{"compound": "interstitial H near the interface of Si3N4 on Si(001)", "system": "7.2 Å into the Si from interface 1, bonded to 2 Si at charge +1, bonded to 1 Si at charge -1", "method": "HSE06", "remark": "one site in one model; a metastable level; this method missed its lab check; includes rebonding", "vertical trap level E_T − E_V(Si) for charge -1 → 0 [eV]": 0.34, "relaxation energy after the vertical transition from charge -1 to 0 [eV]": 0.33, "mass-weighted atomic displacement on charge capture or emission, ΔQ (0/-1) [amu^½ Å]": 5.0}
{"compound": "SiO2 on Si(110)", "system": "Si dangling bond (backed by three Si, a centre of the Pb family) near the interface, 1.0 Å into the Si from interface 1", "method": "HSE06", "remark": "one site in one model; this method failed its lab check", "vertical trap level E_T − E_V(Si) for charge +1 → 0 [eV]": 0.34, "relaxation energy after the vertical transition from charge +1 to 0 [eV]": 0.26, "vertical trap level E_T − E_V(Si) for charge 0 → +1 [eV]": -0.11, "relaxation energy after the vertical transition from charge 0 to +1 [eV]": 0.18, "mass-weighted atomic displacement on charge capture or emission, ΔQ (+1/0) [amu^½ Å]": 2.3}
{"compound": "V_Si near the Si₄O₅N₂/Si(001) interface", "system": "8.9 Å deep on the Si side of interface 2, 4 Si bonds at the site", "method": "HSE06", "remark": "one site in one model; a nearby site is lower; a lower state of another sort isn't counted; a broken-symmetry spin state; this method missed its lab check", "vertical trap level E_T − E_V(Si) for charge 0 → -1 [eV]": 0.90, "relaxation energy after the vertical transition from charge 0 to -1 [eV]": 0.19, "vertical trap level E_T − E_V(Si) for charge -1 → 0 [eV]": 0.53, "relaxation energy after the vertical transition from charge -1 to 0 [eV]": 0.19, "mass-weighted atomic displacement on charge capture or emission, ΔQ (0/-1) [amu^½ Å]": 2.4}
{"compound": "a Si dangling bond (backed by three Si) near the interface of Si2N2O on Si(001)", "system": "1.0 Å into the Si from interface 2", "method": "HSE06", "remark": "one site in one model; this method failed its lab check", "vertical trap level E_T − E_V(Si) for charge 0 → -1 [eV]": 1.17, "relaxation energy after the vertical transition from charge 0 to -1 [eV]": 0.25, "vertical trap level E_T − E_V(Si) for charge -1 → 0 [eV]": 0.57, "relaxation energy after the vertical transition from charge -1 to 0 [eV]": 0.36, "mass-weighted atomic displacement on charge capture or emission, ΔQ (0/-1) [amu^½ Å]": 2.3}
{"compound": "Si dangling bond (three Si back bonds) near the interface of Hf₀.₅Zr₀.₅O₂/SiO₂/Si(001)", "system": "0.7 Å above the lower Si(001)/SiO₂ interface, in the Si, interface 4", "method": "HSE06", "remark": "one site in one model; this method failed its lab check", "vertical trap level E_T − E_V(Si) for charge 0 → -1 [eV]": 1.09, "relaxation energy after the vertical transition from charge 0 to -1 [eV]": 0.31, "vertical trap level E_T − E_V(Si) for charge -1 → 0 [eV]": 0.36, "relaxation energy after the vertical transition from charge -1 to 0 [eV]": 0.42, "mass-weighted atomic displacement on charge capture or emission, ΔQ (0/-1) [amu^½ Å]": 2.8}
{"compound": "Si DB backed by three Si atoms near the Si(001)/Al₂O₃ interface", "system": "at a depth of 0.9 Å in Si, measured from interface 1 between its upper (001) face and Al₂O₃", "method": "HSE06", "remark": "one site in one model; this method failed its lab check", "vertical trap level E_T − E_V(Si) for charge 0 → -1 [eV]": 1.04, "relaxation energy after the vertical transition from charge 0 to -1 [eV]": 0.45, "vertical trap level E_T − E_V(Si) for charge -1 → 0 [eV]": 0.03, "relaxation energy after the vertical transition from charge -1 to 0 [eV]": 0.56, "mass-weighted atomic displacement on charge capture or emission, ΔQ (0/-1) [amu^½ Å]": 3.3}
{"compound": "interstitial H near the interface of HfO2/SiO2 on Si(001)", "system": "6.5 Å into the Si from interface 1, the upper (001) face of Si against SiO2, bonded to 2 Si at charge +1, bonded to 1 Si at charge -1", "method": "HSE06", "remark": "one site in one model; a metastable level; this method missed its lab check; includes rebonding", "vertical trap level E_T − E_V(Si) for charge -1 → 0 [eV]": 0.32, "relaxation energy after the vertical transition from charge -1 to 0 [eV]": 0.36, "mass-weighted atomic displacement on charge capture or emission, ΔQ (0/-1) [amu^½ Å]": 5.0}
{"compound": "oxygen vacancy near the HfO₂/Si(001) interface", "system": "HfO₂ on the top face of Si(001), site bonded to 1 Hf plus 2 Si in the amorphous HfO₂, 0.3 Å from interface 1", "method": "HSE06", "remark": "one site in one model; one charge is only metastable; the defect moves or rebonds away from this site; a nearby site is lower; this method missed its lab check; includes rebonding", "vertical trap level E_T − E_V(Si) for charge +1 → 0 [eV]": 1.04, "mass-weighted atomic displacement on charge capture or emission, ΔQ (+1/0) [amu^½ Å]": 19.5}